First-principles data

UPb (space group I41/amd) / r²SCAN / density ρ: 12.6 g/cm³ [expt.: density = 13.27 g/cm³ (tetragonal, related to α-ThSi2, X-ray density, X-ray powder diffraction)]
GaCr2V2S8 (space group Imm2) / r²SCAN / density ρ: 3.69 g/cm³
Mg4RhGe (space group C2/c) / r²SCAN / density ρ: 3.67 g/cm³
Rb2SiOSe2 (space group C2/m) / r2SCAN+rVV10 (remark: elastically unstable) / density ρ: 3.51 g/cm³
K5CoO2Te (space group P4/mmm) / r2SCAN+rVV10 / density ρ: 2.71 g/cm³
NaSn2As2 (space group R-3m) / r2SCAN+rVV10 / density ρ: 5.35 g/cm³
Ba2Au2Al6Si3 (space group I4mm) / r²SCAN / density ρ: 5.63 g/cm³
CsFeCl3·2H2O (space group Pcca) / r2SCAN+U / density ρ: 2.96 g/cm³
BaNiPdSb2 (space group I-4m2) / r²SCAN / density ρ: 7.55 g/cm³
In3CrF6 (space group P4/mnc) / r2SCAN+U / density ρ: 4.87 g/cm³
VWO4 (space group Pbcn) / r2SCAN+U / density ρ: 7.79 g/cm³
TiNbC (space group P3m1) / r²SCAN / density ρ: 6.22 g/cm³
Ac2NiMnO6 (space group C2/m) / r2SCAN+U / density ρ: 9.07 g/cm³
InGaSnF6 (space group P3m1) / r2SCAN+rVV10 / density ρ: 4.95 g/cm³
Sr2CoMoO6 (space group Fm-3m) / r2SCAN+U / density ρ: 5.70 g/cm³
Sc2MnGa3 (space group Fmmm) / r²SCAN / density ρ: 5.59 g/cm³
BiMnGeO5 (space group C2/c) / r2SCAN+U / density ρ: 6.87 g/cm³
2H-NbS2 / r2SCAN+rVV10 (remark: elastically unstable) / density ρ: 4.09 g/cm³ [expt.: density = 4.41 g/cm³ (hexagonal)]
β-YbBO3 / r²SCAN / density ρ: 6.75 g/cm³
GaAsO3 (space group R3m) / r²SCAN (remark: elastically unstable) / density ρ: 5.14 g/cm³
SrPt4Bi (space group F-43m) / r²SCAN / density ρ: 15.3 g/cm³
Ta2O5 (space group C2/m) / r2SCAN+rVV10 / density ρ: 7.63 g/cm³ [expt.: Ta2O5 (rhombic): density = 8.2 g/cm³]
LaAg2Zn (space group C2/c) / r²SCAN (remark: elastically unstable) / density ρ: 7.98 g/cm³
Mg4In5Bi (space group Pmmm) / r²SCAN (remark: elastically unstable) / density ρ: 6.01 g/cm³
Fr2U3Se8 (space group C2/m) / r2SCAN+rVV10 / density ρ: 5.90 g/cm³ / formation enthalpy with spin-orbit coupling: -1.425 eV atom⁻¹
PuTe2 (space group P4/nmm) / r2SCAN+rVV10 / density ρ: 9.29 g/cm³
Ba2CuAu3Sn4 (space group P-4m2) / r²SCAN / density ρ: 9.07 g/cm³
SrRhF6 (space group Fm-3m) / r²SCAN / density ρ: 3.15 g/cm³
Sr2Au3ZnIn4 (space group P-4m2) / r²SCAN / density ρ: 8.69 g/cm³
Ba9In3O2 (space group P-3m1) / r²SCAN / density ρ: 5.13 g/cm³
Ba8SrCa3W4O24 (space group P-1) / r²SCAN / density ρ: 6.68 g/cm³
CeMg12 (space group I4/mmm) / r²SCAN / density ρ: 2.29 g/cm³